Q: What does r²SCAN+rVV10 give for a surface Zr atom (bonded to 4 O and 2 F; 1.1 Å below the surface's top heavy atom; one of 4 alike) of fluorinated monoclinic ZrO2(001), with 7.5 bridging F per nm²?
A: The shortest bond length Zr-O is 1.93 Å, the longest bond length Zr-O is 2.18 Å, the shortest bond length Zr-F is 2.11 Å and the longest bond length Zr-F is 2.14 Å.